Relaxed structures from a DFT study of Pd on Ga's site in InGaAs2 (P-4m2)

They can include metastable forms and reference structures, such as a clean host or a free molecule. Learned potentials proposed many of the starting structures, and made any amorphous part.

A periodic cell (As108Ga53In54Pd, charge -1), relaxed in HSE06:
216
Lattice="12.459 -12.459 0 12.459 12.459 0 0 0 17.7673" pbc="T T T"
In 12.449 -12.406 0.107
In 12.457 -8.358 0.118
In 4.163 0.053 0.107
In 4.154 4.101 0.119
As 8.3 -6.224 1.591
As 12.457 -6.198 1.604
As 16.614 -6.198 1.604
As 4.16 -2.107 1.594
As 8.312 -2.077 1.591
As 12.459 -2.069 1.59
As 16.612 -2.069 1.59
As 20.759 -2.077 1.591
As 8.395 2.08 1.576
As 12.481 2.078 1.586
As 16.59 2.078 1.586
As 20.676 2.079 1.576
As 8.312 6.235 1.591
As 12.459 6.225 1.589
As 16.612 6.225 1.589
As 12.452 10.352 1.594
As 12.371 -10.391 1.778
As 4.241 2.068 1.779
Pd 2.076 2.067 2.93
Ga 10.377 -6.229 2.962
Ga 14.535 -6.119 2.983
Ga 6.235 -2.085 2.96
Ga 10.386 -2.077 2.962
Ga 18.685 -2.077 2.962
Ga 14.535 -2.035 2.96
Ga 6.359 2.074 2.957
Ga 10.429 2.073 2.966
Ga 14.535 2.075 2.964
Ga 18.641 2.073 2.966
Ga 22.712 2.073 2.956
Ga 6.235 6.23 2.962
Ga 10.386 6.224 2.961
Ga 14.535 6.187 2.957
Ga 18.685 6.224 2.961
Ga 14.535 10.262 2.956
Ga 10.377 10.374 2.96
As 2.077 -0.071 4.129
As 14.536 -8.241 4.153
As 10.353 -8.304 4.326
As 6.233 -4.161 4.332
As 10.38 -4.15 4.333
As 14.535 -4.069 4.348
As 18.691 -4.15 4.333
As 6.264 -0.007 4.325
As 10.39 -0.002 4.334
As 14.536 0.02 4.339
As 18.681 -0.002 4.334
As 22.807 -0.007 4.325
As 14.536 4.134 4.338
As 6.26 4.155 4.326
As 10.389 4.151 4.334
As 18.682 4.151 4.334
As 14.535 8.226 4.344
As 10.379 8.298 4.332
In 12.514 -8.295 5.812
In 16.557 -8.294 5.813
In 0.053 0.006 5.802
In 4.1 0.006 5.803
In 8.301 -8.292 5.932
In 4.157 -4.154 5.927
In 8.307 -4.152 5.928
In 12.455 -4.148 5.931
In 16.616 -4.148 5.931
In 8.314 -0.01 5.935
In 12.459 -0.001 5.932
In 16.612 -0.001 5.932
In 20.757 -0.01 5.934
In 8.311 4.167 5.933
In 12.459 4.159 5.93
In 16.613 4.159 5.93
In 8.305 8.307 5.929
In 12.455 8.305 5.927
As 12.48 -10.378 7.43
As 4.132 2.081 7.43
As 12.464 -6.251 7.487
As 16.607 -6.251 7.487
As 8.304 -6.222 7.532
As 8.309 -2.08 7.532
As 12.456 -2.075 7.531
As 16.614 -2.075 7.531
As 20.762 -2.08 7.532
As 4.144 -2.045 7.478
As 8.304 2.079 7.514
As 12.456 2.079 7.524
As 16.615 2.079 7.524
As 20.767 2.079 7.514
As 8.308 6.237 7.532
As 12.457 6.233 7.529
As 16.614 6.233 7.529
As 12.468 10.414 7.478
Ga 10.417 -10.384 8.836
Ga 2.077 2.074 8.826
Ga 6.196 2.075 8.836
Ga 6.229 -6.225 8.898
Ga 10.399 -6.24 8.874
Ga 14.535 -6.241 8.861
Ga 18.672 -6.24 8.874
Ga 2.077 -2.065 8.859
Ga 6.212 -2.065 8.869
Ga 10.384 -2.084 8.9
Ga 14.535 -2.086 8.893
Ga 18.687 -2.084 8.9
Ga 10.375 2.075 8.887
Ga 14.536 2.075 8.886
Ga 18.696 2.075 8.887
Ga 10.383 6.234 8.898
Ga 14.536 6.235 8.891
Ga 10.4 10.394 8.87
As 10.402 -8.32 10.236
As 14.536 -8.321 10.229
As 14.535 -4.171 10.249
As 2.077 0.012 10.23
As 6.21 0.013 10.236
As 22.861 0.013 10.236
As 6.21 4.139 10.236
As 14.536 8.323 10.245
As 10.39 -4.167 10.258
As 18.681 -4.167 10.258
As 6.22 -4.14 10.255
As 10.376 0 10.258
As 14.536 -0.002 10.254
As 18.695 0 10.258
As 10.376 4.152 10.258
As 14.536 4.154 10.253
As 18.695 4.152 10.258
As 10.392 8.319 10.255
In 8.326 -8.312 11.836
In 12.473 -8.318 11.844
In 8.305 -4.151 11.844
In 0.013 0.016 11.845
In 4.14 0.016 11.845
In 8.286 0.009 11.836
In 12.457 0 11.845
In 16.614 0 11.845
In 20.785 0.01 11.836
In 4.139 4.141 11.845
In 8.286 4.147 11.836
In 12.457 4.158 11.845
In 16.614 4.158 11.845
In 8.306 8.308 11.844
In 12.467 -4.171 11.855
In 16.604 -4.171 11.855
In 4.144 -4.129 11.853
In 12.468 8.33 11.853
As 8.32 -6.237 13.435
As 8.294 -2.068 13.433
As 12.46 -2.081 13.433
As 16.61 -2.081 13.433
As 20.776 -2.068 13.433
As 8.29 2.078 13.443
As 12.458 2.079 13.437
As 16.613 2.079 13.437
As 20.781 2.078 13.443
As 8.291 6.222 13.435
As 12.46 6.24 13.432
As 16.611 6.24 13.432
As 12.472 -10.38 13.461
As 12.473 -6.248 13.455
As 16.598 -6.248 13.455
As 4.14 -2.054 13.455
As 4.14 2.079 13.461
As 12.472 10.405 13.455
Ga 10.392 -10.385 14.828
Ga 6.235 -6.232 14.791
Ga 10.395 -6.248 14.819
Ga 6.222 -2.063 14.815
Ga 10.378 -2.079 14.791
Ga 14.535 -2.087 14.804
Ga 18.693 -2.078 14.791
Ga 22.849 -2.063 14.815
Ga 6.22 2.074 14.828
Ga 10.376 2.074 14.798
Ga 14.535 2.074 14.804
Ga 18.695 2.074 14.798
Ga 6.217 6.211 14.819
Ga 10.376 6.227 14.791
Ga 14.535 6.235 14.802
Ga 14.535 -6.267 14.855
Ga 2.076 -2.043 14.853
Ga 2.076 2.073 14.863
As 10.409 -8.316 16.21
As 6.235 -4.157 16.158
As 10.379 -4.152 16.16
As 14.535 -4.158 16.179
As 18.692 -4.152 16.16
As 6.208 0.004 16.202
As 10.383 -0.004 16.161
As 14.535 -0.005 16.168
As 18.688 -0.004 16.161
As 22.863 0.003 16.202
As 6.203 4.143 16.21
As 10.383 4.154 16.16
As 14.535 4.155 16.167
As 18.688 4.154 16.16
As 10.376 8.302 16.158
As 14.535 8.307 16.176
As 14.535 -8.331 16.263
As 2.077 0.019 16.261
In 8.301 -8.298 17.761
In 4.165 -4.158 17.755
In 8.306 -4.151 17.761
In 12.448 -4.149 17.761
In 16.623 -4.149 17.76
In 8.31 -0.002 17.76
In 12.456 0.001 17.76
In 16.615 0 17.76
In 20.761 -0.002 17.76
In 8.311 4.161 17.761
In 12.456 4.155 17.759
In 16.615 4.155 17.759
In 8.306 8.308 17.761
In 12.447 8.301 17.755

A periodic cell (As108Ga53In54Pd, net moment 1 μB), relaxed in HSE06:
216
Lattice="12.459 -12.459 0 12.459 12.459 0 0 0 17.7673" pbc="T T T"
In 8.31 -8.301 0
In 8.301 0 -0.001
In 20.769 0 -0.001
In 8.302 4.158 0
In 12.476 -12.43 0.082
In 12.484 -8.331 0.09
In 4.136 0.029 0.082
In 4.128 4.128 0.091
As 8.304 -6.224 1.591
As 12.457 -6.191 1.597
As 16.614 -6.191 1.597
As 4.159 -2.114 1.587
As 8.309 -2.078 1.591
As 12.458 -2.065 1.59
As 16.613 -2.065 1.59
As 20.762 -2.078 1.591
As 8.319 2.079 1.59
As 12.46 2.078 1.591
As 16.611 2.078 1.591
As 20.752 2.079 1.59
As 8.308 6.235 1.591
As 12.458 6.221 1.588
As 16.613 6.22 1.588
As 12.453 10.345 1.587
As 12.498 -10.387 1.743
As 4.114 2.071 1.744
Ga 14.536 10.218 2.934
Ga 10.38 -6.221 2.959
Ga 18.691 -6.221 2.959
Ga 14.535 -6.078 2.96
Ga 6.232 -2.093 2.956
Ga 10.384 -2.077 2.959
Ga 18.687 -2.077 2.959
Ga 14.535 -2.027 2.955
Ga 6.26 2.073 2.98
Ga 10.389 2.073 2.967
Ga 14.535 2.074 2.962
Ga 18.681 2.073 2.967
Ga 22.811 2.073 2.979
Ga 10.384 6.223 2.958
Ga 14.535 6.176 2.951
Ga 18.687 6.223 2.958
Ga 10.38 10.366 2.957
Pd 2.076 2.068 3.185
As 14.536 -8.175 4.187
As 2.077 -0.141 4.164
As 10.37 -8.298 4.326
As 6.233 -4.163 4.33
As 10.38 -4.148 4.332
As 18.691 -4.148 4.332
As 6.245 -0.014 4.325
As 10.382 -0.002 4.331
As 14.535 0.022 4.338
As 18.689 -0.002 4.331
As 22.826 -0.014 4.324
As 14.535 4.13 4.336
As 6.242 4.162 4.326
As 10.381 4.151 4.33
As 18.69 4.151 4.33
As 14.535 8.209 4.347
As 10.379 8.296 4.33
As 14.535 -4.056 4.351
In 0.036 -0.004 5.845
In 4.117 -0.004 5.845
In 8.305 -8.297 5.93
In 12.495 -8.286 5.854
In 16.576 -8.286 5.854
In 8.306 -4.152 5.927
In 12.452 -4.138 5.93
In 16.618 -4.138 5.93
In 8.309 -0.005 5.932
In 12.456 0.004 5.929
In 16.615 0.004 5.929
In 20.762 -0.005 5.931
In 8.307 4.162 5.93
In 12.456 4.153 5.927
In 16.615 4.153 5.927
In 8.306 8.307 5.927
In 12.452 8.295 5.926
In 16.619 8.295 5.926
As 12.481 -10.379 7.447
As 4.13 2.08 7.447
As 8.307 -6.224 7.526
As 12.466 -6.232 7.499
As 16.605 -6.232 7.5
As 4.142 -2.066 7.491
As 8.306 -2.078 7.526
As 12.455 -2.068 7.53
As 16.616 -2.068 7.529
As 20.765 -2.078 7.525
As 8.301 2.079 7.513
As 12.454 2.079 7.524
As 16.617 2.079 7.524
As 20.77 2.079 7.513
As 8.305 6.235 7.526
As 12.455 6.226 7.528
As 16.616 6.226 7.528
As 12.47 10.393 7.491
Ga 10.409 -10.384 8.846
Ga 2.076 2.074 8.846
Ga 6.203 2.075 8.847
Ga 6.232 -6.23 8.895
Ga 10.393 -6.235 8.879
Ga 14.535 -6.232 8.874
Ga 18.678 -6.235 8.879
Ga 2.076 -2.075 8.873
Ga 6.219 -2.069 8.874
Ga 10.38 -2.079 8.897
Ga 14.535 -2.079 8.891
Ga 18.691 -2.079 8.897
Ga 10.375 2.075 8.888
Ga 14.535 2.075 8.886
Ga 18.696 2.075 8.888
Ga 10.379 6.229 8.895
Ga 14.535 6.228 8.89
Ga 10.392 10.39 8.874
As 10.4 -8.317 10.236
As 14.535 -8.316 10.234
As 2.076 0.007 10.235
As 6.212 0.01 10.237
As 22.859 0.01 10.237
As 6.212 4.142 10.237
As 10.385 -4.16 10.257
As 14.535 -4.16 10.252
As 18.686 -4.16 10.257
As 6.223 -4.146 10.254
As 10.373 0.002 10.259
As 14.535 0 10.255
As 18.698 0.002 10.258
As 10.373 4.15 10.258
As 18.697 4.15 10.258
As 14.535 4.151 10.255
As 10.389 8.313 10.253
As 14.535 8.311 10.25
In 8.326 -8.313 11.839
In 12.469 -8.313 11.843
In 16.601 -8.313 11.843
In 0.01 0.01 11.844
In 4.143 0.01 11.844
In 8.287 0.009 11.84
In 12.456 0.004 11.845
In 16.615 0.004 11.845
In 20.784 0.009 11.84
In 8.286 4.146 11.839
In 12.456 4.154 11.845
In 16.615 4.154 11.845
In 8.305 -4.15 11.85
In 12.462 -4.159 11.852
In 16.609 -4.159 11.852
In 4.149 -4.142 11.852
In 8.307 8.309 11.85
In 12.463 8.317 11.851
As 8.324 -6.239 13.439
As 12.469 -6.239 13.446
As 16.602 -6.239 13.446
As 4.144 -2.063 13.446
As 8.29 -2.066 13.439
As 12.457 -2.075 13.436
As 16.614 -2.075 13.436
As 20.781 -2.066 13.438
As 8.286 2.078 13.447
As 12.455 2.079 13.44
As 16.616 2.079 13.44
As 20.785 2.078 13.447
As 8.288 6.22 13.439
As 12.456 6.232 13.435
As 16.614 6.232 13.435
As 12.468 10.396 13.446
As 12.469 -10.38 13.452
As 4.143 2.079 13.452
Ga 10.399 -10.385 14.828
Ga 6.239 -6.237 14.794
Ga 10.401 -6.243 14.82
Ga 14.535 -6.245 14.83
Ga 18.67 -6.243 14.82
Ga 2.076 -2.064 14.829
Ga 6.216 -2.066 14.818
Ga 10.374 -2.074 14.795
Ga 14.535 -2.078 14.802
Ga 18.697 -2.074 14.794
Ga 2.076 2.072 14.839
Ga 6.213 2.074 14.828
Ga 10.372 2.074 14.8
Ga 14.535 2.074 14.804
Ga 18.699 2.074 14.801
Ga 10.372 6.222 14.794
Ga 14.535 6.226 14.801
Ga 10.396 10.393 14.818
As 10.414 -8.317 16.213
As 14.536 -8.318 16.221
As 6.237 -4.16 16.158
As 14.535 -4.151 16.172
As 10.377 -4.149 16.161
As 18.694 -4.149 16.161
As 2.076 0.006 16.221
As 6.201 0.006 16.207
As 10.375 0 16.167
As 14.535 -0.001 16.171
As 18.695 0 16.167
As 22.869 0.006 16.207
As 6.198 4.141 16.213
As 10.375 4.15 16.167
As 14.535 4.151 16.171
As 18.696 4.15 16.167
As 10.375 8.299 16.158
As 14.535 8.3 16.17
In 12.448 8.288 17.747
In 16.623 8.288 17.747
In 8.306 -4.151 17.761
In 12.45 -4.136 17.752
In 16.621 -4.136 17.752
In 12.453 0.005 17.76
In 16.618 0.005 17.76
In 12.453 4.15 17.759
In 16.618 4.15 17.759
In 8.306 8.308 17.761

A periodic cell (As108Ga53In54Pd, charge +1), relaxed in HSE06:
216
Lattice="12.459 -12.459 0 12.459 12.459 0 0 0 17.7673" pbc="T T T"
In 8.314 -8.3 0.004
In 8.298 -0.001 0.003
In 20.773 -0.001 0.003
In 8.298 4.159 0.004
In 12.494 -8.311 0.074
In 16.576 -8.311 0.074
In 0.027 0.011 0.066
In 4.126 0.011 0.066
As 8.305 -6.222 1.592
As 12.459 -6.187 1.595
As 16.612 -6.187 1.595
As 4.158 -2.118 1.583
As 8.307 -2.079 1.591
As 12.457 -2.064 1.591
As 16.613 -2.064 1.591
As 20.763 -2.079 1.591
As 8.287 2.079 1.593
As 12.45 2.078 1.594
As 16.62 2.078 1.594
As 20.784 2.079 1.593
As 8.307 6.237 1.592
As 12.457 6.219 1.588
As 16.614 6.219 1.588
As 12.454 10.341 1.583
As 12.533 -10.387 1.716
As 4.079 2.072 1.716
Ga 14.535 6.177 2.948
Ga 14.535 10.212 2.931
Ga 10.38 -6.214 2.955
Ga 18.691 -6.214 2.955
Ga 14.535 -6.073 2.96
Ga 6.23 -2.099 2.952
Ga 10.383 -2.078 2.958
Ga 18.688 -2.078 2.958
Ga 14.535 -2.027 2.954
Ga 6.232 2.074 3.009
Ga 10.374 2.073 2.974
Ga 14.535 2.074 2.966
Ga 18.697 2.073 2.974
Ga 22.839 2.074 3.009
Ga 10.383 6.224 2.956
Ga 18.688 6.224 2.956
Ga 10.382 10.36 2.952
Pd 2.076 2.067 3.178
As 2.076 -0.134 4.148
As 14.535 -8.185 4.173
As 10.382 -8.291 4.328
As 6.232 -4.163 4.33
As 10.381 -4.147 4.332
As 18.69 -4.147 4.332
As 6.232 -0.021 4.326
As 10.376 -0.003 4.329
As 14.535 0.021 4.337
As 18.695 -0.003 4.329
As 22.839 -0.021 4.326
As 14.535 4.131 4.335
As 6.229 4.168 4.328
As 10.375 4.152 4.328
As 18.695 4.152 4.328
As 14.535 8.209 4.347
As 10.379 8.296 4.33
As 14.535 -4.055 4.352
In 8.306 -8.297 5.935
In 12.494 -8.286 5.875
In 16.577 -8.286 5.875
In 8.306 -4.152 5.925
In 12.452 -4.134 5.93
In 16.619 -4.134 5.93
In 0.036 -0.004 5.867
In 4.117 -0.004 5.867
In 8.307 -0.004 5.936
In 12.454 0.006 5.929
In 16.617 0.006 5.929
In 20.764 -0.004 5.936
In 8.305 4.162 5.935
In 12.454 4.152 5.928
In 16.617 4.152 5.928
In 8.306 8.307 5.925
In 12.452 8.29 5.924
In 16.619 8.29 5.924
As 12.484 -10.379 7.458
As 8.309 -6.223 7.524
As 12.47 -6.225 7.503
As 16.601 -6.225 7.503
As 4.137 -2.074 7.494
As 8.304 -2.079 7.524
As 12.454 -2.065 7.529
As 16.617 -2.065 7.529
As 20.767 -2.079 7.524
As 4.128 2.08 7.458
As 8.299 2.079 7.513
As 12.453 2.08 7.523
As 16.617 2.08 7.523
As 20.772 2.079 7.513
As 8.303 6.236 7.524
As 12.454 6.224 7.527
As 16.617 6.224 7.527
As 12.475 10.385 7.494
Ga 10.404 -10.384 8.855
Ga 6.233 -6.232 8.894
Ga 10.391 -6.234 8.879
Ga 14.535 -6.227 8.88
Ga 18.68 -6.234 8.879
Ga 6.222 -2.069 8.875
Ga 10.38 -2.076 8.896
Ga 14.535 -2.075 8.89
Ga 18.691 -2.076 8.896
Ga 2.076 2.073 8.861
Ga 6.208 2.075 8.855
Ga 10.376 2.076 8.89
Ga 14.535 2.075 8.887
Ga 18.695 2.076 8.89
Ga 10.379 6.227 8.894
Ga 14.535 6.225 8.89
Ga 10.39 10.39 8.875
Ga 14.535 10.378 8.881
As 10.399 -8.315 10.237
As 14.535 -8.312 10.237
As 2.076 0.003 10.238
As 6.213 0.008 10.238
As 22.858 0.008 10.238
As 6.213 4.144 10.237
As 10.383 -4.158 10.254
As 14.535 -4.153 10.253
As 18.688 -4.158 10.254
As 6.223 -4.148 10.252
As 10.372 0.002 10.258
As 14.535 0.002 10.255
As 18.698 0.002 10.258
As 10.373 4.15 10.258
As 14.535 4.15 10.255
As 18.698 4.15 10.258
As 10.388 8.311 10.252
As 14.535 8.305 10.253
In 8.326 -8.312 11.84
In 12.468 -8.309 11.843
In 16.603 -8.309 11.843
In 12.46 -4.151 11.849
In 16.611 -4.151 11.849
In 0.009 0.007 11.845
In 4.144 0.007 11.845
In 8.288 0.009 11.842
In 12.456 0.006 11.845
In 16.615 0.006 11.845
In 20.783 0.009 11.842
In 8.286 4.147 11.84
In 12.455 4.152 11.846
In 16.615 4.152 11.846
In 4.151 -4.149 11.851
In 8.306 -4.15 11.85
In 20.765 -4.15 11.85
In 12.461 8.31 11.851
As 12.468 -10.38 13.447
As 8.325 -6.239 13.441
As 12.468 -6.233 13.44
As 16.603 -6.233 13.44
As 4.145 -2.068 13.442
As 8.289 -2.066 13.441
As 12.455 -2.07 13.438
As 16.615 -2.07 13.438
As 20.782 -2.066 13.441
As 4.143 2.079 13.447
As 8.285 2.078 13.448
As 12.454 2.079 13.443
As 16.617 2.079 13.443
As 20.786 2.078 13.448
As 8.287 6.22 13.441
As 12.455 6.228 13.438
As 16.616 6.228 13.438
As 12.466 10.391 13.442
Ga 10.403 -10.385 14.825
Ga 6.241 -6.239 14.796
Ga 10.405 -6.237 14.818
Ga 14.535 -6.231 14.817
Ga 18.666 -6.237 14.818
Ga 2.076 -2.077 14.817
Ga 6.213 -2.071 14.816
Ga 10.373 -2.072 14.796
Ga 14.535 -2.073 14.802
Ga 18.698 -2.072 14.796
Ga 2.076 2.072 14.827
Ga 6.209 2.074 14.825
Ga 10.37 2.074 14.803
Ga 14.535 2.074 14.807
Ga 18.7 2.074 14.803
Ga 10.371 6.22 14.796
Ga 14.535 6.221 14.801
Ga 10.399 10.388 14.816
As 10.413 -8.318 16.211
As 14.535 -8.309 16.199
As 6.237 -4.162 16.159
As 10.377 -4.148 16.162
As 14.535 -4.146 16.169
As 18.693 -4.148 16.162
As 2.076 -0.001 16.2
As 6.203 0.007 16.205
As 10.373 0.001 16.171
As 14.535 0.001 16.174
As 18.698 0.001 16.171
As 22.868 0.007 16.205
As 6.199 4.141 16.21
As 10.372 4.148 16.171
As 14.535 4.148 16.173
As 18.699 4.148 16.171
As 10.375 8.297 16.159
As 14.535 8.296 16.167
In 12.452 -4.13 17.75
In 16.619 -4.13 17.749
In 12.449 8.282 17.743
In 16.621 8.282 17.743
In 8.306 -4.151 17.759
In 12.452 0.006 17.762
In 16.619 0.006 17.762
In 12.452 4.148 17.761
In 16.619 4.148 17.761
In 8.306 8.308 17.759
